Simulation summary

| compound | space group | theory | mean distance between the scandium site and the 6 closest atoms [angstrom] |
|---|---|---|---|
| ScGa3O6 | Cm | DFT-PBE | 2.120 |
| monoclinic Ge$_{2}$ScSbTe$_{5}$ | No. 8 | DFT-PBEsol | 2.933 |
| monoclinic Sc$_{2}$GeSiO$_{7}$ | No. 8 | DFT-PBEsol | 2.120 |
| Ge2Sc2STe4 | Cm | DFT-PBE | 2.901 |